Computed values

Cd<sub>3</sub>Zn<sub>2</sub>Se<sub>2</sub>Te<sub>3</sub> (space group Imm2) / HISS / computed band gap 1.79 eV
Zn<sub>3</sub>Se<sub>2</sub>Te (space group P6<sub>3</sub>mc) / DFT-HSE06 / computed band gap 1.56 eV
ZnLiNaSe2 (space group C2/m) / DFT-r2SCAN / computed band gap 2.36 eV
LaScV2O8 (space group I-4m2) / r2SCANh / computed band gap 4.06 eV
ZrCuGe(001) slab (space group Pnma), t<sub>film</sub> = 14.6 Å / DFT-HSE06 / computed band gap 0.00 eV
TiSbTe (space group Immm) / DFT-HSE06 / computed band gap 0.00 eV
GaB4P4Sb (space group I-4) / DFT-HSE06 / computed band gap 1.68 eV
PuBr3-type NdBr<sub>3</sub>, sheet, 1 layer thick / rVV10 (remark: doubtful) / computed band gap 0.58 eV